| Compound | Space group | Case | Method | Remark | Result |
|---|---|---|---|---|---|
| extra Ru atom in OSG (SiCOH) with a methyl group on every Si | - | q = 0, mean over supercells | DFT-r2SCAN | the glass is a bond-switching model | Bader charge of Ru in the initial-state minimum before the hop 0.10 e; initial-state total magnetic moment for migration 0 μ_B; closest-atom distance from Ru at the starting site for migration 1.55 Å; network deformation energy of the glass in the initial configuration of the diffusion hop 7.27 eV |
| monoclinic (P21/c) Hf0.5Zr0.5O2 with Ge on 3.12% of the cation sites and uncompensated vacancies on 3.12% of the O sites | - | stress-free, one quasi-random Zr16Hf15GeO62 cell | DFT-HSE06 | not checked against measurements | calculated energy band gap (counting any defect levels) 2.86 eV |
| orthorhombic CaGaPt | Pnma, no. 62 | r²SCAN meta-GGA geometry, axes labelled c, a, b from longest to shortest | r2SCAN with spin–orbit coupling + Boltzmann transport with a constant relaxation time | the same calculation in r2SCAN missed its lab check on Hall coefficients for a constant mean free path; the mean Hall coefficient's sign depends on the scattering that is assumed; so anisotropic that a polycrystal's value can lie far from the mean | normal Hall coefficient at 295 K (low field along a, negative for n-type conduction) 1.64 ×10⁻¹⁰ m³/C; low-field ordinary Hall constant at 295 K for a field applied along the b direction (positive if hole-like) -2.96 ×10⁻¹⁰ m³/C; normal Hall coefficient at 295 K in a weak magnetic field parallel to c (negative for n-type conduction) 0.649 ×10⁻¹⁰ m³/C; 295 K ordinary Hall coeff. (low field, avg. over directions, − for electrons, + for holes) -0.225 ×10⁻¹⁰ m³/C |
| F in place of one Al atom in the top plane of the Al/Rh-terminated RhAl(110) surface | - | F relaxes off the site | r2SCAN+rVV10 on rescaled rev-vdW-DF2 geometries | the same calculation in rev-vdW-DF2 missed its lab check on pure metals; metastable, as the impurity lies over 1 eV lower away from the site | formation energy of substitutional F on the Al site relative to HF(g) − 1/2 H2(g) and Al(s) 2.89 eV; E_segr from a like site at 4.3 Å depth to this site (negative if exothermic) -2.40 eV |
| Cl_O defect in a-In-Ga-Zn-O with a cation ratio of In:Ga:Zn = 2:1:2 | - | - | DFT-r2SCAN | a learned potential made the glass; not checked against measurements | standard deviation over sites of the reaction energy for filling the O vacancy from ½Cl2 (charge 0 when empty, +1 when filled, Fermi level at the CBM) 0.36 eV; standard deviation over sites of the reaction energy for filling the O vacancy from ½Cl2 (charge +2 when empty, +1 when filled, Fermi level at the CBM) 0.54 eV |
| gas-phase reaction SnCl2(NMe2)2 → SnCl(NMe2)2 + Cl | - | - | PBE0-D3(BJ) | - | BDE at 298 K 345.6 kJ mol⁻¹; ΔS of reaction at T = 298 K and p = 1 bar 149 J/(mol K) |
| the reaction CH3C(O)N* → CH3CO* + N* on Ni(111) | - | - | rev-vdW-DF2 | - | C–N distance in the transition state, breaking bond 1.98 Å; magnitude of the imaginary frequency at the transition state in the rigid-slab approximation 281 cm-1; net atomic Bader charges summed over the adsorbate in the transition state -0.91 e; change in forward activation energy on including zero-point energy -0.06 eV |
| zb-AlN supercell with Be substituted at 12.5% of the cation positions and 4.17% of the N positions emptied to compensate | - | no applied stress, one SQS realization with cell contents Al42Be6N46 | HSE06 on r2SCAN+rVV10 geometries | not checked against measurements | energy difference from the wurtzite phase, E − E_wurtzite 90.7 meV per formula unit |
| gaseous SiH(NHtBu)2⁻ | - | singlet, anion of: bis(tert-butylamido)hydridosilicon | ωB97X-D3(BJ) | - | charge on the Si atom from Hirshfeld population analysis (HPA) -0.12 e; Hirshfeld charge of the monatomic H ligand on the Si center -0.15 e; Hirshfeld charge on each tert-butylamido ligand -0.37 e |
| oxygen vacancy near the a-HfO2/a-InGaZnO4 interface | - | 1.5 Å into the amorphous HfO2 from interface 2, total charge 0, reaction: the O vacancy + H2 → 2 H on its cations | HISS | one path at one site in one model; not checked against measurements | reverse barrier 1.28 eV |
| reaction Al(acac)(CH3)* → Al(acac)* + CH3* on Cu(111) | - | acac: acetylacetonate | harmonic transition-state theory on optB88-vdW//rev-vdW-DF2 | the same calculation in rev-vdW-DF2 missed its lab check on barriers | log10 of the forward rate constant in s⁻¹ at 200 °C -0.7; log10 of the forward rate constant in s⁻¹ at 300 °C 1.6; log10 of the forward rate constant in s⁻¹ at 400 °C 3.1; log10 of the reverse rate constant in s⁻¹ at 300 °C, per site at unit coverages 10.1 |
| the gas-phase reaction ZnCl(OEt) → Zn(OEt) + Cl | - | - | a collision-limit estimate on PBE0-D3(BJ) | not checked against measurements | log10(k∞,max/s⁻¹) at 200 °C -30.8; log10(k∞,max/s⁻¹) at 300 °C -22.5; log10(k∞,max/s⁻¹) at 400 °C -16.6 |